First-principles data

Ga7As6Sb (space group R3m)
functional: PET-OMat-S (machine-learned potential)
remark: without LO-TO splitting
highest phonon wavenumber at q = 0 (without LO–TO splitting): 258 cm^-1

strontium aluminum tin germanide Sr<sub>3</sub>Al<sub>2</sub>SnGe (space group Imm2)
functional: PET-OMat-S (machine-learned potential)
remark: without LO-TO splitting
highest phonon wavenumber at q = 0 (without LO–TO splitting): 387 cm^-1

Al<sub>5</sub>Sc<sub>3</sub> intermetallic (space group Cmmm)
functional: PET-OMAD-S (machine-learned potential)
remark: without LO-TO splitting
highest phonon wavenumber at q = 0 (without LO–TO splitting): 303 cm^-1

TiFeIr<sub>6</sub> intermetallic (space group P-6m2)
functional: PBEsol
remark: not the ground state; without LO-TO splitting
highest phonon wavenumber at q = 0 (without LO–TO splitting): 270 cm^-1

Ta<sub>5</sub>Mn<sub>4</sub>Co intermetallic (space group P4/mmm)
functional: PBEsol
remark: without LO-TO splitting
highest phonon wavenumber at q = 0 (without LO–TO splitting): 289 cm^-1

iron aluminum germanide Fe<sub>3</sub>AlGe<sub>2</sub> (space group P6/mmm)
functional: PET-OMat-S (machine-learned potential)
remark: without LO-TO splitting
highest phonon wavenumber at q = 0 (without LO–TO splitting): 373 cm^-1

H-type La<sub>2</sub>Si<sub>2</sub>O<sub>7</sub>, uniaxial strain ε = -1.6% along [010]
functional: PBEsol
remark: without LO-TO splitting
highest phonon wavenumber at q = 0 (without LO–TO splitting): 1010 cm^-1

Sn<sub>3</sub>Pb<sub>3</sub>Se<sub>5</sub>Te (space group P3m1)
functional: MACE-MPA-0 (machine-learned potential)
remark: without LO-TO splitting
highest phonon wavenumber at q = 0 (without LO–TO splitting): 158 cm^-1

Y<sub>4</sub>Ni<sub>3</sub>Pt intermetallic (space group P4/mmm)
functional: MACE-MPA-0 (machine-learned potential)
remark: without LO-TO splitting
highest phonon wavenumber at q = 0 (without LO–TO splitting): 157 cm^-1

CoRuP2 (space group P21/m)
functional: MACE-MPA-0 (machine-learned potential)
remark: without LO-TO splitting
highest phonon wavenumber at q = 0 (without LO–TO splitting): 409 cm^-1

Hf<sub>4</sub>C<sub>3</sub>S (space group Cmmm)
functional: MACE-MPA-0 (machine-learned potential)
remark: without LO-TO splitting
highest phonon wavenumber at q = 0 (without LO–TO splitting): 585 cm^-1

rubidium magnesium chromium fluoride RbMgCrF<sub>6</sub> (space group P312)
functional: PET-OMat-S (machine-learned potential)
remark: without LO-TO splitting
highest phonon wavenumber at q = 0 (without LO–TO splitting): 523 cm^-1

TaCoAl<sub>5</sub> intermetallic (space group P4/mmm)
functional: PET-OMat-S (machine-learned potential)
remark: without LO-TO splitting
highest phonon wavenumber at q = 0 (without LO–TO splitting): 372 cm^-1

lithium niobium oxide Li<sub>3</sub>NbO<sub>4</sub> (space group I-42m)
functional: PET-OMat-S (machine-learned potential)
remark: without LO-TO splitting
highest phonon wavenumber at q = 0 (without LO–TO splitting): 788 cm^-1

In5AlP3Sb3 (space group Amm2)
functional: MACE-MPA-0 (machine-learned potential)
remark: without LO-TO splitting
highest phonon wavenumber at q = 0 (without LO–TO splitting): 276 cm^-1

uranium silver silicide UAgSi (space group P6<sub>3</sub>/mmc)
functional: SevenNet-l3i5 (machine-learned potential)
remark: without LO-TO splitting
highest phonon wavenumber at q = 0 (without LO–TO splitting): 278 cm^-1